Computed values

compound, space group, system, method, mean distance to the nearest neighbour [Å], distance between the film's outermost nuclei [Å], shortest distance between two atoms [Å]
Pb3Sn2SeTe4, I4/mmm, "(110) surface, 12.6 Å film", DFT-HSE06, 2.957, 9.856, 2.812
tetragonal Pd2InGa, No. 123, "(110) face, 4.3 Å thick film", DFT-r2SCAN, 2.669, 2.356, 2.601